## LaNiC2 (lanthanum nickel carbide) in No. 38
r2SCAN meta-GGA results
bare plasma frequency ωpl: 3.16 eV
root-mean-square Fermi velocity: 3.22 ×10⁵ m/s
product of electrical resistivity ρ and carrier mean free path λ: 16.7 ×10⁻¹⁶ Ω m²
min. plasma freq.: 2.59 eV
maximum plasma energy ħω_p: 3.76 eV
product of resistivity and electron mean free path along the most favourable axis: 12.0 ×10⁻¹⁶ Ω m²

## Ti8Si in I4/mmm
r2SCAN meta-GGA results
bare plasma frequency ωpl: 2.94 eV
root-mean-square Fermi velocity: 1.99 ×10⁵ m/s
product of electrical resistivity ρ and carrier mean free path λ: 12.4 ×10⁻¹⁶ Ω m²
min. plasma freq.: 2.90 eV
maximum plasma energy ħω_p: 3.01 eV
product of resistivity and electron mean free path along the most favourable axis: 11.8 ×10⁻¹⁶ Ω m²